Computed values

Ba1 Pd1 Si1 (P2_13, no. 198) by r2SCAN meta-GGA => bulk modulus K 68 GPa
Ba1 F6 Te1 (P2_1/c, no. 14) by r2SCAN meta-GGA => bulk modulus K 34 GPa
Co1 K2 O7 V2 (P-42_1m, no. 113) by r²SCAN+U => bulk modulus K 42 GPa
La2 Mg7 (R-3m, no. 166) by r2SCAN meta-GGA => bulk modulus K 38 GPa